monoclinic ZrHfZn2N4 [P2/m] was studied in PBEsol (remark: doubtful), where its directionally averaged hole effective mass (harmonic mean) equals 0.590 m0.
B3P2As [P3m1] was studied in rSCAN, where its directionally averaged hole effective mass (harmonic mean) equals 0.251 m0.
Sn5SSe3Te [I4mm] was studied in LAK (remark: doubtful: the gap is so narrow that the bands may be inverted), where its directionally averaged hole effective mass (harmonic mean) equals 0.140 m0.
triclinic BaLiSbICl5 [P1] was studied in SCAN (remark: doubtful), where its directionally averaged hole effective mass (harmonic mean) equals 1.709 m0.
Within r2SCAN+D3(BJ), monoclinic C10F8 [P21/c] (P = 1.5 GPa) (remark: doubtful) is found to have a directionally averaged hole effective mass (harmonic mean) of 6.893 m0.
Within LDA, orthorhombic Al2AuAgS4 [P2221] (remark: doubtful) is found to have a directionally averaged hole effective mass (harmonic mean) of 0.692 m0.
monoclinic C8H6N2S6 [P21/c] (P = 1 GPa) was studied in r²SCAN, where its directionally averaged hole effective mass (harmonic mean) equals 0.985 m0.
A freestanding sheet of Sn2S3Se was studied in r2SCAN-L, where its directionally averaged hole effective mass (harmonic mean) equals 0.388 m0.
monoclinic C2H6Zn [P21/c] was studied in TASK (remark: doubtful), where its directionally averaged hole effective mass (harmonic mean) equals 2.987 m0.
Within r²SCAN, triclinic TiHfMg4O8 [P-1] is found to have a directionally averaged hole effective mass (harmonic mean) of 0.931 m0.
Within PBEsol, trigonal Zn3Mg3Se5Te [P3m1] is found to have a directionally averaged hole effective mass (harmonic mean) of 0.310 m0 and a median energy of optical excitations of 5.253 eV.
Within r2SCAN+D3(BJ), monoclinic C4H9NO4Se [Pc] is found to have a directionally averaged hole effective mass (harmonic mean) of 2.262 m0.
Within r2SCAN+D3(BJ), gamma-SeO2 ((001) plane strained biaxially by -3%, remaining dimensions unchanged) is found to have a directionally averaged hole effective mass (harmonic mean) of 2.419 m0, a strain energy of 10.98 meV atom⁻¹ and an average of the two in-plane principal stresses (tension taken as positive) of -4.058 GPa.
Within revTPSS, orthorhombic SeOF2 [Pca21] (remark: doubtful) is found to have a directionally averaged hole effective mass (harmonic mean) of 1.812 m0.
Within PBEsol, monoclinic Al2B4As3PSb2 [Cm] (uniaxial strain ε = +3% along [010]) (remark: doubtful: the gap is so narrow that the bands may be inverted) is found to have a directionally averaged hole effective mass (harmonic mean) of 0.262 m0.
2H-SnS2 (+2.4% shear, axes [1-100] and [11-20]) was studied in TASK (remark: doubtful), where its directionally averaged hole effective mass (harmonic mean) equals 1.700 m0.
monoclinic C5H5NO3S [P21/c] (P = 3 GPa) was studied in r2SCAN+D3(BJ) (remark: doubtful), where its directionally averaged hole effective mass (harmonic mean) equals 6.655 m0.
Within HLE17, cubic Li4HF3 [Pm-3m] (uniaxial strain ε = +1.5% along [111]) (remark: doubtful: the differences between the cells may be largely numerical noise or rounding) is found to have a directionally averaged hole effective mass (harmonic mean) of 3.545 m0.
triclinic C6H5ClN2 [P-1] was studied in r2SCAN+D3(BJ) (remark: doubtful), where its directionally averaged hole effective mass (harmonic mean) equals 4.019 m0.
PbMgS2 [I-42d] was studied in SCAN+rVV10, where its directionally averaged hole effective mass (harmonic mean) equals 0.749 m0.
Within LDA, triclinic NbI5 [P-1] is found to have a directionally averaged hole effective mass (harmonic mean) of 0.869 m0.
chalcopyrite GaAgSe2 (+1.5% shear, axes [110] and [001]) was studied in r²SCAN, where its directionally averaged hole effective mass (harmonic mean) equals 0.245 m0, its strain energy equals 0.370 meV atom⁻¹ and its τ_shear equals 0.323 GPa.
C6N6O3 [P21] (at 2 GPa) was studied in r2SCAN+D3(BJ) (remark: doubtful), where its directionally averaged hole effective mass (harmonic mean) equals 3.570 m0.
orthorhombic Al8P7As [Fmm2] (same cell size and shape as Ga8P7As) was studied in MGGAC, where its directionally averaged hole effective mass (harmonic mean) equals 0.406 m0.